rearranged hydroxyl-terminated (OH) hexagonal La₂O₃(0001) slab after HCl adsorption at 0.8 molecules nm⁻², reaction HCl(g) → HCl(surface, split or whole), lateral cell area of 1.20 nm²; r2SCAN+rVV10 (remark: not checked against measurements); mean ΔE_rxn from zero up to this coverage: -2.48 eV
copper (111) surface, bare before adsorption, with 1.5 × 10¹⁴ Cl atoms/cm² adsorbed, reaction HCl(g) → Cl(surface) + 1/2 H2(g), lateral cell area of 0.66 nm²; rev-vdW-DF2//r2SCAN+rVV10 (remark: r2SCAN+rVV10 missed its lab check); mean ΔE_rxn from zero up to this coverage: -1.05 eV
aluminum (100) surface, bare before adsorption, with 9.4 × 10¹⁴ H atoms/cm² adsorbed, reaction 1/2 H2(g) → H(surface), lateral cell area of 1.27 nm²; rev-vdW-DF2//r2SCAN+rVV10 (remark: r2SCAN+rVV10 missed its lab check); mean ΔE_rxn from zero up to this coverage: 0.02 eV; incremental reaction energy, averaged from 6.3 per nm² up to this coverage: 0.00 eV
nickel (111) surface, bare before adsorption, with 19.2 × 10¹⁴ Cl atoms/cm² adsorbed, reaction HCl(g) → Cl(surface) + 1/2 H2(g), lateral cell area of 0.62 nm²; rev-vdW-DF2//r2SCAN+rVV10 (remark: r2SCAN+rVV10 missed its lab check; a lower structure may exist; a rebuilt layer, which a real surface needn't reach; its electronic state is in doubt); mean ΔE_rxn from zero up to this coverage: -0.27 eV